Computed values

[HISS] ZnFeSb [P4/nmm] (remark: doubtful: a missing or small moment may come from starting with too little spin, or none): density of states within about 0.2 eV of the Fermi energy = 0.297 states/eV per atom
[LDA] AgNaF2 [P2_1/m, monoclinic], under uniaxial strain of +1% in the [100] direction: volume = 12.5 Å^3/atom
[evGW@r2SCAN] LiN3 [C2/m, monoclinic]: computed band gap = 7.96 eV
[HSE06] Rb3ClBr2 [P-3m1, trigonal], in the Cs3ClBr2 lattice: computed lowest direct bandgap = 5.079 eV
[rev-vdW-DF2] Ga3SeS2 [P-1, triclinic]: computed band gap = 1.20 eV
[r2SCAN+rVV10] SnNaI3 [Cmc2_1, orthorhombic]: directional harmonic mean hole mass ⟨1/m_h*⟩⁻¹ = 1.009 m0
[MS2] PtVS2Se2 [P3m1, trigonal] (remark: doubtful: it includes the strain energy of another functional's geometry): formation energy from the elements = -0.56 eV/atom
[vdW-DF3-opt1] Au2Cs3Cl [Immm, orthorhombic]: volume = 42.7 Å^3/atom
[vdW-DF3-opt1] Cd2Mg4S5Se [R3m]: volume = 23.9 Å^3/atom
[HSE03] Ni2B [I4/mcm, tetragonal], (001) biaxial strain, ε = +1%: computed band gap = 0.00 eV; vs lab value: unstrained Ni2B (I4/mcm): band gap = 0 eV (metallic, no gap)
[r2SCAN] CuSb [Fm-3m]: density of states within about 0.2 eV of the Fermi energy = 0.449 states/eV per atom, average band velocity magnitude at E_F = 12.45 10⁵ m/s, free-carrier plasma energy averaged over all directions = 9.848 eV, ρ × λ (directional average) = 6.526 10⁻¹⁶ Ω m²
[TASK] SnPtO4 [Cmmm]: electron effective mass m* = 0.29 m0
[r2SCAN] RhNaRb2I2Br4 [C2/m, monoclinic]: formation energy from the elements = -1.43 eV/atom
[r2SCAN] Sr6SeTe5 [C2/m, monoclinic]: directional harmonic mean hole mass ⟨1/m_h*⟩⁻¹ = 0.401 m0
[PET-OMAD-S (machine-learned potential)] TiCu4Te4 [I-42m, tetragonal]: G_VRH = 23.71 GPa, Hill Young's modulus E_H = 62.72 GPa, elastic stiffness c11 = 78.87 GPa, elastic stiffness c12 = 44.47 GPa, elastic stiffness c13 = 49.00 GPa, elastic stiffness c33 = 90.55 GPa
[r2SCAN+D4] CdPO2Cl [P2_1/m, monoclinic]: volume = 16.1 Å^3/atom
[PBEsol] Na3MnH6 [R-3], -3.6% biaxial strain in the (11-20) plane: magnetization M = 0.20 μB/atom
[r2SCAN] cubic ZrCaF6 [Fm-3m, cubic]: computed lowest direct bandgap = 7.701 eV
[PBEsol] NiCu3Ru4P4 [P-43m, cubic]: bulk modulus B_0 = 220 GPa
[optB88-vdW] anatase HfO2, 3 GPa: wavenumber of the lowest-lying optical phonon at the Brillouin zone centre (negative if imaginary) = 113.2 cm-1
[r2SCAN] TiSiC2 [P3m1, trigonal], under uniaxial strain of -3% in the [0001] direction: strain energy E_s = 5.212 meV/atom, uniaxial stress (tension positive) = -4.485 GPa
[optB86b-vdW] ordered Cu2Sn0.5Si0.5S3 [Cm, monoclinic]: volume = 18.9 Å^3/atom
[PBEsol] ordered Ga0.2Al0.8P0.8As0.2 [R3m, rhombohedral]: wavenumber of the lowest-lying optical phonon at the Brillouin zone centre (negative if imaginary) = 55.46 cm-1, mean phonon thermal conductivity κ_ph at a temperature of 300 K = 39.95 W m-1 K-1, κ_ph(300 K) perpendicular to the c axis = 47.41 W m-1 K-1, lattice thermal conductivity in the c direction at 300 K = 25.02 W m-1 K-1, direction-averaged lattice contribution to the thermal conductivity at 300 K with every element isotopically pure = 40.35 W m-1 K-1
[PET-OMat-S (machine-learned potential)] Ag2SiSe3 [P2_1/c, monoclinic], under uniaxial strain of -3.6% in the [010] direction: wavenumber of the lowest-lying optical phonon at the Brillouin zone centre (negative if imaginary) = 18.35 cm-1
[r2SCAN] ZnScAsO [P4/nmm, tetragonal]: electron effective mass m* = 1.61 m0
[rVV10] GaCo3Sc2 [R-3m, rhombohedral], 2.5 GPa: density of states within about 0.2 eV of the Fermi energy = 1.238 states/eV per atom
[r2SCAN+D3(BJ)] delafossite CuYO2 [R-3m, rhombohedral], under uniaxial strain of +1% in the [11-20] direction (remark: without LO-TO splitting): highest Γ-point phonon frequency = 686 cm-1
[PET-MAD-S 1.6 (machine-learned potential)] RhMo [P-6m2, hexagonal]: volume = 14.6 Å^3/atom
[SevenNet-0 (machine-learned potential)] NbGaO4 [F-43m, cubic] (remark: without LO-TO splitting): highest Γ-point phonon frequency = 981 cm-1
[MACE-MPA-0 (machine-learned potential)] Al5PtCd [P4/mmm, tetragonal]: volume = 18.0 Å^3/atom
[optB86b-vdW] ordered In0.5Al0.5Au [P4/mmm, tetragonal] (remark: doubtful: it includes the strain energy of another functional's geometry): formation energy from the elements = -0.11 eV/atom
[CHGNet 0.3.0+D3(BJ) (machine-learned potential)] ordered Hf0.2Zr0.8S0.6Se1.4 [P3m1, trigonal], ε = +3% along [11-20], all other strain components zero (remark: without LO-TO splitting): highest Γ-point phonon frequency = 274 cm-1